{"formula": "InAl3P4", "sg": "No. 215", "case": "palladium substitutional on aluminum (Pd_Al), alloy with ordered site occupancies", "xc": "DFT-HSE06", "nearest-neighbour Pd–P distance, charge state +1 [Å]": 2.35, "displacement of Pd from the lattice site in charge state +1 [Å]": 0.07, "nearest-neighbour Pd–P distance, charge state 0 [Å]": 2.35, "displacement of Pd from the lattice site in charge state 0 [Å]": 0.14, "nearest-neighbour Pd–P distance, charge state -1 [Å]": 2.39, "displacement of Pd from the lattice site in charge state -1 [Å]": 0.03}